First-principles data

- N DB (two Si backbonds) + H near the Si2N2O/Si(001) interface, 4.6 Å into the amorphous Si2N2O from interface 1: HSE06 (remark: one site in one model) net spin moment of the cell at charge 0 0.00 Bohr magnetons